Simulation summary

A (110) film of Ca<sub>2</sub>SrPBi (~9 Å thick, indexed on the ordered crystal's axes, outermost Bi replaced by Sb) was studied in PBE+D3, where its valence band maximum below the vacuum level equals 3.6 eV.
orthorhombic SnNiRuSi (100) [Pmn2<sub>1</sub>] (5.5 Å slab) was studied in DFT-r2SCAN, where its E<sub>vac</sub> − E<sub>F</sub> equals 4.5 eV.
Within DFT-r2SCAN, Al substituting for Ga (site 3 of 3) in InGa3As2Sb2 [P3m1] (under +1.6% of biaxial strain in the (0001) plane, 1 in 12) is found to have an energy of substitution of -0.3 eV.
Within HSEsol, Pb at the Ga position in trigonal AlGaInN<sub>3</sub> [P3m1] (substituted fraction x = 1/4) is found to have a calculated maximum bandgap in the neighbourhood of the Fermi energy of 0.733 eV and a calculated ε(lowest unoccupied) − ε(highest occupied) of 0.000 eV.
Within MACE-MPA-0 (machine-learned potential), neutral interstitial O in antifluorite Ir<sub>2</sub>P (24-atom cell, P-rich growth conditions) is found to have a defect formation enthalpy ΔH<sub>f</sub> of 2.4 eV.
tetragonal Bi<sub>2</sub>Pt [I4/mmm] was studied in DFT-PBEsol, where its E<sub>f</sub> equals -0.1 eV/atom.
Within DFT-r2SCAN, rhombohedral Li<sub>2</sub>Si (11-20) [R-3m] (6.5 Å slab) (remark: doubtful: it includes the strain energy of another functional's geometry) is found to have a surface formation energy of 0.7 J m-2.
Within DFT-PBEsol, orthorhombic Mo<sub>2</sub>WTaSi<sub>8</sub> (010) [Cmm2] (7.9 Å slab) is found to have a surface formation energy of 2.5 J m-2.
Within PBE+D3(BJ), a sheet of monoclinic ordered Sb<sub>2</sub>Se<sub>1.5</sub>Te<sub>1.5</sub> [C2/m] (2-layer-thick film) is found to have a valence band maximum below the vacuum level of 4.9 eV.
Within DFT-PBE, cubic CoGe (001) (9.3 Å slab) is found to have an E<sub>vac</sub> − E<sub>F</sub> of 4.5 eV.
trigonal ordered Ga<sub>0.5</sub>Al<sub>0.5</sub>N (11-20) [P3m1] (4.8 Å slab) was studied in HSE06@PBE, where its valence band maximum below the vacuum level equals 6.3 eV.
Within BLYP, rhombohedral ordered Sn<sub>0.5</sub>Ge<sub>0.5</sub> [R-3m] is found to have a DOS within ~0.4 eV of E<sub>F</sub> of 0.204 states/eV per atom.
Mn at the Nb position in hexagonal Nb<sub>2</sub>TaP<sub>3</sub> [P-6m2] (substituted fraction x = 1/8) was studied in PET-OMat-S (machine-learned potential), where its energy of substitution equals 1.8 eV.
Within DFT-PBE, Nb5C2N3 [Cm] is found to have a DOS within ~0.4 eV of E<sub>F</sub> of 0.451 states/eV per atom.
Within MACE-MPA-0 (machine-learned potential), hexagonal SiC (10-10) [P6<sub>3</sub>/mmc] (9.9 Å slab) is found to have a surface formation energy of 1.6 J m-2. In the lab, SiC (hexagonal, P63mc) shows a mean surface energy of 3 J/m².
rhombohedral AlGaNP [R3m] was studied in DFT-r2SCAN, where its lattice constant a equals 3.467 Å and its c equals 17.45 Å.
Within DFT-PBE, rhombohedral Bi (10-11) (15.1 Å slab) is found to have a surface formation energy of 0.3 J m-2. In the lab, Bi (phase not stated) shows a mean surface energy of 0.55 J/m² (523 K, approximate value).
A neutral La-on-Hf antisite defect in tetragonal Hf<sub>2</sub>LaKO<sub>6</sub> [I-42m] (40-atom simulation cell, with respect to the elemental phases) was studied in DFT-PBEsol, where its defect formation enthalpy ΔH<sub>f</sub> equals 4.9 eV.
The (10-10) surface of wurtzite AlP [P63mc] (10.0 Å film) was studied in r2SCAN+D4, where its surface formation energy equals 1.0 J m-2.
A sheet of monoclinic BiSbSeTe<sub>2</sub> [P2/m] (3-layer-thick film) was studied in r2SCAN+D3(BJ), where its conduction-band effective mass equals 0.10 m_0.
I substituting for Se in PdTeSe [P3m1] (1 in 9) was studied in optB88-vdW, where its energy of substitution equals 0.1 eV.
Within DFT-PBE, a neutral Fe-on-Mg antisite in SrMg2FeH8 [P-3m1] (36-atom cell) is found to have a total magnetization of the cell of 4 μ_B.
Al at the Si position in monoclinic LuLaSi<sub>2</sub>O<sub>7</sub> [C2] (Al doping level: 16.7%) was studied in DFT-PBEsol (remark: doubtful: the moment doesn't fit the electron count, so bands are partly filled on this k-mesh), where its total magnetization of the cell equals 0.817 μ_B and its largest atomic spin magnetic moment equals 0.124 μ_B.
Within WC, hexagonal Na<sub>9</sub>Ba [P-6m2] is found to have a calculated energy band gap of 0.0 eV.
Within DFT-r2SCAN, Mn at the Cu position in stannite-type ZnCu<sub>2</sub>GeTe<sub>4</sub> (substituted fraction x = 1/8) is found to have a lattice constant a of 6.073 Å, a c of 12.04 Å, a ⟨d<sub>NN</sub>⟩ (dopant site, 4-fold coordination) of 2.692 Å and a per-atom volume change ΔV/V<sub>0</sub> of 1.996 %.
tetragonal HfO<sub>2</sub> (100) (9.0 Å slab) was studied in HSE06@PBE, where its CBM depth below vacuum equals 1.5 eV. As measured, HfO2 (phase not stated) has an electron affinity of 2.7 eV.
Within DFT-PBEsol, orthorhombic TiTa<sub>2</sub>C<sub>3</sub> (001) [Immm] (4.7 Å slab) is found to have an E<sub>vac</sub> − E<sub>F</sub> of 3.9 eV.
Within MACE-MPA-0 (machine-learned potential), orthorhombic Mo<sub>5</sub>Ta (010) [Cmmm] (6.7 Å slab) is found to have a surface formation energy of 2.9 J m-2.
orthorhombic Ru<sub>3</sub>TiO<sub>8</sub> [Immm] was studied in SevenNet-0 (machine-learned potential), where its mean atomic volume equals 11 Å^3/atom.
Within r2SCAN+SOC, Hf3ZrTi2N6 [P-1] is found to have a DOS within ~0.4 eV of E<sub>F</sub> of 0.367 states/eV per atom.
Within DFT-PBEsol, tetragonal Cr<sub>2</sub>BaAs<sub>2</sub> [I4/mmm] (remark: not the ground state) is found to have an E<sub>f</sub> of -0.5 eV/atom.
Within DFT-PBE, orthorhombic ordered Sn<sub>0.5</sub>Ge<sub>0.5</sub>O<sub>2</sub> (100) [Cmmm] (6.5 Å slab) is found to have a CBM depth below vacuum of 7.1 eV.